Simulation summary

ordered InGaSe2.5Te0.5 (P1) was studied in r2SCAN+D3(BJ), where its calculated widest gap near the Fermi level equals 0.572 eV and its calculated gap between filled and empty levels equals 0.572 eV. Within DD-r2SCANH, an O atom occupying a F lattice site (next to 8 F, 1 La, 1 Na and 2 Sr) in NaSrLaF6 (P3) (5.56% O doping) (remark: doubtful) is found to have a calculated widest gap near the Fermi level of 7.591 eV.